Calculated properties

TiGeTe6 (C2/m), sheet, 1 layer | optB86b-vdW | VBM depth below vacuum: 4.91 eV
NbHf4N4 (#87), (001) face, slab thickness = 6.8 Å | DFT-HSE06 | computed band gap E_g: 0.00 eV
InPdSr (#187), neutral Sr vacancy defect, 36-atom supercell, referenced to the pure elements | r2SCAN+SOC (remark: doubtful: it includes the strain energy of another functional's geometry) | defect formation energy: 2.90 eV
Ga5In3P5As3 (#25), neutral As vacancy defect (next to 4 In), 32-atom supercell, referenced to the pure elements | DFT-PBEsol (remark: doubtful) | defect formation energy: 1.91 eV
Cu5Pt2Ge (#55), neutral antisite Cu on the Ge sublattice, 32-atom supercell, referenced to the pure elements | PET-MAD-S 1.6 (machine-learned potential) | defect formation energy: -0.07 eV
Ti3Pd5 (P4/mmm), Ta substituting for Ti (next to 9 Pd and 5 Ti), 1 in 12 | SevenNet-l3i5 (machine-learned potential) | substitution energy E_sub: 0.56 eV
Cu6Pt (#166), (10-11) face, slab thickness = 6.9 Å | DFT-r2SCAN | average nearest-neighbour interatomic distance: 2.385 Å | slab thickness d between the centres of the outermost atoms: 5.841 Å | min. internuclear distance: 2.332 Å
Zr5YN6 (#12), (010) face, slab thickness = 4.9 Å | DFT-HSE06 | mean density of states in a window of roughly ±0.2 eV centred on E_F: 0.467 states/eV per atom
SnGeSeTe (#160), (010) face, slab thickness = 10.4 Å | DFT (LDA) (remark: doubtful: it includes the strain energy of another functional's geometry) | surface energy: 0.47 J m⁻²
SnMg2SiAs4 (#82), (100) face, slab thickness = 12.0 Å | DFT-r2SCAN | electron affinity: 3.77 eV
fluorite-type CoSi2, W-for-Si substitution, site fraction 1/16 | DFT-r2SCAN | a: 5.353 Å | mean distance between the dopant and its 4 nearest neighbours: 2.315 Å | relative change in volume per atom: 2.144 %
Pd3CoLa2Ge4 (#99) | HSE12 | mean density of states in a window of roughly ±0.4 eV centred on E_F: 0.426 states/eV per atom